First-principles data

Formula; Symmetry; Case; Theory; Remark; Result
AgCNS; #15; under +3% shear between [010] and [100]; r²SCAN; doubtful: it relaxed to a cell whose proportions differ from the given one's by over 8%; "energy relative to the unstrained cell 0.764 meV/atom; shear stress 0.450 GPa"
SnCdTe2; #156; +1.5% biaxial strain parallel to (0001); LDA; -; "energy relative to the unstrained cell 2.528 meV/atom; mean in-plane stress, positive in tension 0.800 GPa"
Ge2SiN4; #74; -2.25% biaxial strain parallel to (001); PBEsol; -; "energy relative to the unstrained cell 14.14 meV/atom; mean in-plane stress, positive in tension -11.11 GPa"
Cd4Co; #87; +2.25% biaxial (001) strain at constant perpendicular cell length; PET-OMat-S (machine-learned potential); -; "energy relative to the unstrained cell 4.224 meV/atom; mean in-plane stress, positive in tension 0.995 GPa"
Zn3S2Te; I-4m2; +1.2% biaxial strain in the (001) plane; LDA; -; "energy relative to the unstrained cell 1.605 meV/atom; mean in-plane stress, positive in tension 1.067 GPa"
distrontium germanide (Sr2Ge); #225; -1.5% uniaxial deformation along [111], cell otherwise fixed; PBEsol; -; "energy relative to the unstrained cell 1.229 meV/atom; uniaxial stress, positive in tension -0.738 GPa"
CdHgS2; #122; +1.5% biaxial (100) strain at constant perpendicular cell length; r²SCAN; -; "energy relative to the unstrained cell 4.352 meV/atom; mean in-plane stress, positive in tension 1.751 GPa"
Ag2GaBO4; #82; +1.5% biaxial strain parallel to (001); MACE-MPA-0+D3(BJ) (machine-learned potential); -; "energy relative to the unstrained cell 1.728 meV/atom; mean in-plane stress, positive in tension 1.553 GPa"